* rhombohedral Al<sub>3</sub>AuZr<sub>2</sub> [No. 166]: DFT-r2SCAN unit-cell parameter a 5.348 angstrom, lattice constant c 12.84 angstrom
* Hf4N5 [I4/m]: DFT-r2SCAN unit-cell parameter a 7.159 angstrom, lattice constant c 4.408 angstrom
* D022 Pt<sub>3</sub>V [No. 139]: DFT-PBEsol unit-cell parameter a 3.840 angstrom, lattice constant c 7.808 angstrom, density ρ 18.35 g/cm^3, average distance from each atom to its closest neighbor 2.715 angstrom, avg. distance from Pt to its 12 NNs 2.731 angstrom; vs experiment: a = 3.86 Å (TiAl3 type (DO22))
* Cs2HfBrI5 [I4mm]: DFT-r2SCAN unit-cell parameter a 8.322 angstrom, lattice constant c 11.57 angstrom
* monoclinic CdI<sub>4</sub>V [No. 12]: HSE06+D3 unit-cell parameter a 15.71 angstrom, unit-cell edge length b 4.182 angstrom, lattice constant c 7.285 angstrom, density ρ 5.248 g/cm^3, average distance from each atom to its closest neighbor 2.887 angstrom, β angle of the conventional unit cell 117.5 deg
* tetragonal Ag<sub>5</sub>Cu<sub>3</sub> [No. 123], lithium substitutional on silver (LiAg) (site 2 of 3), sublattice concentration 1/20: DFT-r2SCAN unit-cell parameter a 2.861 angstrom, lattice constant c 14.68 angstrom, mean dopant–neighbour distance over the 13 closest atoms 2.826 angstrom, volume change per atom -0.695 %
* famatinite-type AsCu<sub>3</sub>Se<sub>4</sub>, phosphorus substitutional on copper (PCu) (site 2 of 2), sublattice concentration 1/12: DFT-r2SCAN unit-cell parameter a 5.537 angstrom, lattice constant c 11.45 angstrom, mean dopant–neighbour distance over the 4 closest atoms 2.270 angstrom, volume change per atom 2.498 %
* SbSeCl [C2/m]: HSE06+D3 unit-cell parameter a 12.72 angstrom, unit-cell edge length b 3.944 angstrom, lattice constant c 8.614 angstrom, density ρ 4.627 g/cm^3, average distance from each atom to its closest neighbor 2.665 angstrom, β angle of the conventional unit cell 128.3 deg